Simulation summary

* SrGa$_{2}$As$_{2}$O$_{7}$ (space group Pnma): r²SCAN formation energy -2.00 eV/atom
* Cr$_{3}$FeAs$_{4}$ (space group Pm), non-spin-polarized: r²SCAN formation energy 0.04 eV/atom
* Rh3Pt (space group I4/mmm): r²SCAN formation energy -0.02 eV/atom
* MnCoGa (space group I4mm): r²SCAN formation energy -0.26 eV/atom